Q: What does TASK give for N on O's site with added F near the interface of amorphous SiO2 on amorphous InGaZnO4 (3.0 Å into the amorphous InGaZnO4 from interface 1) (remark: one site in one model; a metastable level in HSE06; includes a wider rearrangement of the stack; its depth differs with its charge; the same calculation in HSE06 missed its lab check)?
A: The transition level above valence band of amorphous InGaZnO4 (0/-1) is 1.44 eV.

Task: estimate the TASK result for V_O + 2 F near the a-Al₂O₃/a-InGaZnO₄ interface (d_int = 0.7 Å (in a-InGaZnO₄, from interface #2)) (remark: one site in one model; a metastable level in HSE06; involves a charge at which the stack's own anions bond to each other; the same calculation in HSE06 missed its lab check).
Answer: transition level above valence band of amorphous InGaZnO4 (+2/+1) 0.11 eV